Calculated properties

compound & space group & case & method & PL band width W(300 K) for electron capture by the 0 state [eV] \\
\hline
DyPSe3S & P-1 & substitutional nitrogen impurity at the sulfur site & r²SCAN+rVV10 with HSE06 band edges & 0.41 \\